Computed values

Calculations on a magnesium dopant on an aluminum site adjacent to a scandium dopant on an aluminum site in wurtzite AlN (charge 0, spin 1/2, about Cs symmetry, nucleus: Al with 4 N at 1.89 to 1.90 Å, 2.86 Å from the atom with the most spin) with HSE06 hybrid DFT yield a quadrupole coupling eQVzz/h of ²⁷Al of 1.51 MHz, a field-gradient asymmetry η of 0.29, a net spin on the atom (in its Voronoi cell) of -0.004 electrons, a net s spin on the atom (in its PAW sphere) of 0.001 electrons, a net p spin on the atom (in its PAW sphere) of -0.002 electrons and a net d spin on the atom (in its PAW sphere) of -0.001 electrons.
With r2SCAN on HSE06 geometries, we obtain for a hafnium dopant on an aluminum site adjacent to interstitial oxygen in alpha-Al2O3 (charge 0, spin 1/2, about C1 symmetry, nucleus: Al with 6 O at 1.83 to 2.03 Å, 1.91 Å from the atom with the most spin) (remark: this charge is never the stable one) a quadrupole coupling eQVzz/h of ²⁷Al of 4.63 MHz and a net spin on the atom (in its Voronoi cell) of -0.004 electrons.